Calculations on a (100) slab of In<sub>2</sub>Se<sub>5</sub> (I4/m, tetragonal) (film 7.3 angstroms in thickness) with DFT-HSE06 yield an ionisation energy of 6.55 eV.